Simulation summary

[HSE06] a Si dangling bond (backed by three Si) with added CH3 near the interface of HfO2 on Si(001), 0.6 Å into the Si from interface 1, the upper (001) face of Si against HfO2 (remark: one site in one model; a nearby site is lower; a lower state of another sort isn't counted; the site was built around H, so may be tight; a lower structure may be missing; its depth differs with its charge; not checked against measurements): E_b(CH₃) relative to the isolated CH₃ radical, E_b > 0 if bound, E_F = E_V of Si = 1.98 eV